Calculated properties

PdPtSi2 (P21/m, no. 11), (0 0 1) face, 6.1 Å film | DFT (PBE) | mean NN distance: 2.437 Å | film thickness (nucleus to nucleus): 4.910 Å | shortest interatomic contact: 2.407 Å
ScAlIn2O6 (R3), Sn substituting for Al, 1 in 4 | SevenNet-0 (machine-learned potential) | substitution energy: 3.65 eV
Pd2SrGe2 (I4/mmm, no. 139), (1 0 0) face, 4.4 Å film | DFT (PBEsol) | WF: 3.75 eV
B2 AlPt (Pm-3m, no. 221), neutral V_Pt center, 32-atom cell | DFT (PBEsol) | mean outward displacement of first-shell atoms from the defect site: -0.069 Å | maximum atomic displacement in the host lattice: 0.069 Å
ZrHfAl4C5 (R3m, no. 160) | DFT-LDA | length of lattice vector a: 3.302 Å | lattice constant c: 40.50 Å
ordered SnS1.5Se0.5 (P3m1, no. 156), Sb_Se center, 1 in 4 | revPBE+D3(BJ) | substitution energy: 1.56 eV
InGaS3 (R3c), (11-20) surface, 12.7 Å film | HSE06@PBE | IP: 7.30 eV
2H delafossite AlAuO2 | DFT (PBEsol) | length of lattice vector a: 2.898 Å | lattice constant c: 12.17 Å
TiHgN2 (P3m1, no. 156), (11-20) face, 5.1 Å film | hybrid DFT (HSE06) | calculated band gap: 2.35 eV
ScAsSe2Te (R3m, no. 160) | r2SCAN+D3(BJ) | length of lattice vector a: 3.885 Å | lattice constant c: 28.45 Å | density: 5.433 g/cm3 | mean NN distance: 2.722 Å | average distance between As and its 6 nearest neighbours: 2.766 Å
ordered Zr0.5Ti0.5O2 (P21, no. 4), (1 0 0) face, 9.9 Å film | DFT (PBE) | IP: 7.26 eV
galena (PbS), (1 1 0) face, 12.5 Å film | SevenNet-l3i5 (machine-learned potential) | γ_surf: 0.25 J m⁻²